We ran HSE on F-43m AlP(100) on F-43m GaP(100), fit 2 and found that its barrier height for holes going from AlP to GaP is -0.61 eV. As measured, the interface of AlP with GaP (zincblende) has a valence band offset of 0.55 eV (GaP's edge is the higher).

When amorphous Hf$_{0.9}$Mg$_{0.1}$O$_{1.63}$N$_{0.18}$ deposited on 4H-SiC is calculated with r2SCAN with hybrid band edges (remark: a learned potential made the glass), the valence band discontinuity (barrier for holes) is 1.627 eV.